Computed values

r2SCAN with HSE06 band edges predicts that RhTe on GaN(0001) (remark: this method failed its lab check) has an electron barrier of 0.15 eV and a hole barrier of 3.00 eV.
r2SCAN+rVV10 predicts that a cubic YZn(110)/orthorhombic CaSc₂O₄(101) stack has a shortest distance across of 2.06 Å and an interface dipole of 1.12 eV.
r2SCAN+rVV10 predicts that a monoclinic Ta₂O₅(100)/1L-WS₂ stack (remark: this method missed its lab check) has an electronic permittivity of the film along the normal of 5.12.
r2SCAN+rVV10 predicts that Pbcn V2C(010) on P-3m1 HfTe2(0001) has a work of separation of 1.34 J/m², a shortest distance across of 2.66 Å and a contact potential of -1.13 eV.